| formula | case | method | remark | energy (enthalpy) relative to AcBbA BcCaB stacking [meV per unit cell] | interlayer spacing d (between the facing atomic planes) [Å] |
|---|---|---|---|---|---|
| bilayer of α-In2Se3-type In2S3 (fourfold side down) on α-In2Se3-type In2S3 (fourfold side up) in AcBbA AbBcA stacking | 8 GPa pressure applied perpendicular to the layers, first letter is the lowest site, anion sites in capitals | rev-vdW-DF2 | not checked against measurements; a layer's own planes slip at some shifts, so it may keep its form only by symmetry | 576.74 | 3.072 |